Computed values

Within PBEsol on HSE06 geometries, a pair made of vanadium in an interstitial position and a substitutional Au impurity in c-Si (charge -1, spin 3/2, about C3v symmetry, nucleus: Au with 4 Si at 2.31 to 2.46 Å and 1 V at 2.61 Å, part of the defect, 2.61 Å from the atom with the most spin) (remark: transition-metal guests' couplings missed their lab check; sensitive to the k-mesh) is found to have a ¹⁹⁷Au Fermi contact term a_iso of 23.9 MHz and a ¹⁹⁷Au anisotropic hyperfine coupling b (A_∥ = a + 2b) of 0.82 MHz.
Within DD-PBE0 on HSE06 geometries, the Ti-Sc pair (Ti_{Hf}–Sc_{Hf}) in ordered Hf0.5Zr0.5O2 in Pc, monoclinic (polar orthorhombic phase, Hf and Zr in alternate (001) planes, charge 0, spin 1/2, about C1 symmetry, nucleus: Hf with 7 O at 2.02 to 2.41 Å, 4.68 Å from the atom with the most spin) (remark: hardly checked against measurements for such a metal; a lower, rearranged state exists; the isotropic part lacks core polarization) is found to have an isotropic hyperfine coupling constant of ¹⁷⁷Hf of 0.39 MHz and a ¹⁷⁷Hf anisotropic hyperfine parameter b (A∥ = a + 2b) of 0.95 MHz.
Within r2SCAN on HSE06 geometries, the Li-Y pair (Li_{i}–Y_{Hf}) in monoclinic HfO2 (charge -1, spin 1/2, about C1 symmetry, nucleus: Hf with 7 O at 2.05 to 2.23 Å, 3.31 Å from the atom with the most spin) (remark: this charge is never the stable one) is found to have a N↑ − N↓ in the atom's Voronoi cell of 0.033 electrons.
Within r2SCAN+rVV10, vacancy-compensated Al-doped Pca2₁ ZrO2, Al on 12.5% of cation sites and vacancies on 3.12% of O sites (film orientation (111), +2% biaxial strain, single quasi-random Zr28Al4O62 supercell, lowest unconstrained path located for switching 32 formula units) (remark: not checked against measurements; the polar phase is strongly distorted) is found to have a transition-state energy for polarization switching, relative to the initial polar state of 63.5 meV per formula unit.
a regular Si atom (as a self-trapping site) near the interface of SiO2 on Si(001) (4.0 Å from interface 2 in a-SiO2, coordinated by 4 O) was studied in HISS (remark: one site in one model; shallow levels aren't counted), where its charge state stable for all Fermi levels in the Si band gap equals 0.00 e.
CHCHC on the (211) surface of iridium precovered with 5.5 oxygen atoms per nm² (surface cell area 1.09 nm²) was studied in rev-vdW-DF2 (remark: this method missed its lab check on clean surfaces), where its formation energy referenced to gas-phase CH4 and H2 equals 2.84 eV and its ΔΔE_ads vs. clean surface (positive = weaker binding) equals 0.73 eV.
Within hybrid DFT (HSE06), the N_O defect near the polar-face SiO2/4H-SiC interface (0.9 Å into a-SiO2 from interface 1 (a-SiO2 on Si-face (0001) 4H-SiC), 2 Si neighbors) (remark: one site in one model; this method missed its lab check) is found to have an E_opt(0 → -1) above E_V of 4H-SiC of 1.89 eV, a relaxation energy after the vertical transition from charge 0 to -1 of 0.79 eV, an E_opt(-1 → 0) above E_V of 4H-SiC of 0.39 eV, a relaxation energy after the vertical transition from charge -1 to 0 of 0.72 eV and a mass-weighted structural difference between the equilibrium geometries in charge states 0 and -1 of 1.5 amu^½ Å.
Within rev-vdW-DF2, the band of the Al-O stretch of O bonded to two Al and Ru (mixed with the bend of CH bonded to two C and Ru; one mode per cell) at the reacting site after the step O-H* + Ru(EtCp)2 → O-Ru(EtCp)* + EtCpH on (0001)-oriented α-Al2O3 with a hydroxylated surface (15.3 bridging OH sites/nm²) (cell area 1.4 nm²) (remark: such values missed their lab check in r2SCAN+rVV10; the product may have lower forms) is found to have a band position (harmonic approximation) of 753 1/cm.
The vacancy-Te pair (Va_{Ga}–Te_{As}) in zinc-blende GaAs in F-43m, cubic (charge -1, spin 1/2, about Cs symmetry, nucleus: As with 3 Ga at 2.45 Å, with the most spin) was studied in r2SCAN on HSE06 geometries (remark: sensitive to the k-mesh; rough, as it's sensitive to the k-mesh), where its ⁷⁵As NQCC equals 58.4 MHz.
the Pt(111)/w-AlN(0001)/Pt(111) capacitor in short circuit (8 cation planes thick, fcc Pt strained to fit the film, abrupt single-domain model, with 1/3 N added for each outermost cation at its top interface, polarized toward the top interface) was studied in PBEsol on r2SCAN+rVV10 geometries (remark: not checked against measurements; an electrode reconstructed; an electrode reconstructed in the reference capacitor; includes any change in the interface's reconstruction), where its uncorrected E_form relative to the stoichiometric interface, with the nitrogen chemical potential set by N2 at 0 K equals 1.09 eV per N added.
A Zn atom (bonded to 4 O; 3.98 Å from the defect) at an O vacancy (charge 0; the missing O was bonded to 4 In; nearest metals In at 2.0 Å, In at 2.1 Å, In at 2.2 Å, In at 2.6 Å and Ga at 3.5 Å) in amorphous In-Ga-Zn oxide (In:Ga:Zn = 3:1:2) was studied in DFT (r2SCAN) (remark: such values missed their lab check; a learned potential made the glass; includes a lasting rearrangement of the glass), where its zinc-67 quadrupolar coupling C_Q equals -17.3 MHz and its asymmetry η_Q of the quadrupole coupling tensor equals 0.58.
The etch step (*N)SiF3 + HF(g) + MeOH(g) → *NH + CH3OH(g) + SiF4(g) (HF breaking the last Si-N back bond, with MeOH as the proton's relay; once the site has reacted with 2 HF; the site also has a dative bond) on NH2/NH-terminated β-Si3N4(0001) (6.0 NH2/nm², 6.0 NH/nm²) (1.50 nm² surface cell) was studied in r2SCAN+rVV10 (remark: the reference surface relaxed to a lower form), where its length of the newly formed N–H bond in the product equals 1.01 Å.